Computed values

PET-OMAD-S (machine-learned potential) predicts that tetragonal Na2SnPbI6 (P4/mmm, no. 123) (remark: without LO-TO splitting) has a highest Γ-point phonon frequency of 124 cm^-1.
PBE predicts that LiCuFBr (R3m) (remark: without LO-TO splitting) has a highest Γ-point phonon frequency of 310 cm^-1.
PET-OMat-S (machine-learned potential) predicts that CaFe2HfO6 (R32) (remark: without LO-TO splitting) has a highest Γ-point phonon frequency of 679 cm^-1.
PBE predicts that hexagonal CoSe (cobalt(II) selenide) (P6_3/mmc, no. 194) (P = 1.5 GPa) (remark: without LO-TO splitting) has a highest Γ-point phonon frequency of 228 cm^-1.